scalar-relativistic PBE0 run on single gas-phase pair of neutral Na and W atoms, lowest state found, E(AB) − E(A) − E(B) (remark: not checked against measurements; lacks spin-orbit coupling, which matters here) finished: interaction energy (1.5 Å apart) = 13.21 eV, interaction energy (1.6 Å apart) = 9.214 eV, interaction energy (1.8 Å apart) = 4.345 eV, interaction energy (2 Å apart) = 1.822 eV, interaction energy (2.2 Å apart) = 0.427 eV, interaction energy (2.4 Å apart) = -0.339 eV
scalar-relativistic LDA run on single gas-phase pair of neutral Sr and Au atoms, lowest state found, E(AB) − E(A) − E(B) (remark: not checked against measurements) finished: interaction energy (0.8 Å apart) = 656.4 eV, interaction energy (0.9 Å apart) = 399.3 eV, interaction energy (1 Å apart) = 246.5 eV, interaction energy (1.1 Å apart) = 154.8 eV, interaction energy (1.2 Å apart) = 98.53 eV, interaction energy (1.3 Å apart) = 63.11 eV